| Formula | Symmetry | System | Functional | Remark | Theoretical band gap Eg [eV] | observed |
|---|---|---|---|---|---|---|
| Hf2SiN4 | P-3m1, no. 164 | - | HISS | - | 0.63 | - |
| SrLaCo | Cmcm, no. 63 | - | HSE06 | - | 0.00 | - |
| TaPd | P4/nmm | -1.6% uniaxial strain along [100] | HSE06 | - | 0.00 | - |
| Sb3As | R-3m, no. 166 | - | WC | - | 0.00 | - |
| Ag2Zn | Fmmm, no. 69 | - | optB88-vdW | - | 0.00 | - |
| La2IrTe | R-3m, no. 166 | - | HSE03 | - | 0.00 | - |
| Al2NP | R3m, no. 160 | - | HSE06 | - | 0.37 | - |
| PS2 | P2_1, no. 4 | - | HSE06+D3(BJ) | - | 2.22 | - |
| WZrGe2 | P-6m2 | - | HSE06 | - | 0.00 | - |
| SrLaIr4 | F-43m, no. 216 | - | PBEsol+SOC | - | 0.00 | - |
| Be3CdS2Se2 | R3m, no. 160 | - | DD-r2SCANH | - | 2.59 | - |
| NbPt | Amm2, no. 38 | - | HSE06 | - | 0.00 | NbPt (phase not stated): band gap 0 eV (a metal, no gap) |
| MgLi2SiTe4 | I-42m | +1% uniaxial strain along [100] | r2SCAN | - | 1.82 | - |
| ordered CsBaAs0.5Sb0.5 | P4mm, no. 99 | at a pressure of 1 GPa | PBEsol | - | 0.95 | - |
| ordered MgS0.2Se0.2Te0.6 | R3m, no. 160 | uniaxial strain ∥ [0001]: -1.6% | GW (G₀W₀@PBEsol) | - | 2.90 | - |
| Mn3Ir | Pm-3n, no. 223 | - | r2SCAN-L | not the ground state | 0.00 | Mn3Ir (L12 (AuCu3 type), Pm-3m): band gap 0 eV (metallic, no gap) |